DFT results

Q: What does GGA-PBE give for Cs5Sr2Sb3 [I4/mmm]?
A: The a-axis length is 5.988 Å, the c lattice constant is 27.98 Å, the density ρ is 3.988 g/cc, the ⟨d_NN⟩ is 3.765 Å and the average distance d_avg from Sb to the 4 nearest atoms is 3.633 Å.

Q: What does GGA-PBEsol give for a (100) film of TiSi (about 7 Å thick)?
A: The a-axis length is 3.784 Å, the lattice parameter b is 4.131 Å, the ⟨d_NN⟩ is 2.619 Å and the out-of-plane distance between the outermost atoms is 5.487 Å.

Task: estimate the GGA-PBE result for T′-lanthanum cuprate.
Answer: a-axis length 4.021 Å, c lattice constant 12.68 Å, density ρ 6.567 g/cc, ⟨d_NN⟩ 2.223 Å and minimum distance between any two atoms 2.010 Å
Experiment gives La2CuO4 (I4/mmm) a = 3.814, c = 13.15 Å (tetragonal, tetragonal approximation of orthorhombic structure). Experiment gives La2CuO4 (Cmce) a density of 7.03 g/cm³ (single crystal, annealed in N2).

Task: estimate the GGA-PBEsol result for Cd2SSe [P-4m2, no. 115].
Answer: a-axis length 4.215 Å and c lattice constant 5.960 Å